At the PBE0-D3(BJ) on r2SCAN+rVV10 geometries level, the reaction Si-O + CH3OH → Si-OCH3 + H-O of one molecule with one Si-O bond in Si₃₂C₁₆O₄₈H₃₂ supercell representing OSG (SiCOH) with one CH₂ bridge per three oxygen bridges (for one representative 1.62 Å Si–O bond, attacked Si coordinated by 3 O and 1 C, leaving O by 2 Si, Si–O–Si angle 143°) (remark: the same calculation in r2SCAN+rVV10 missed its lab check on reaction energies; the glass is a bond-switching model; other bonds change too) shows an overall reaction energy from the free gas molecule and guest-free glass to the product (negative if downhill) of 1.19 eV.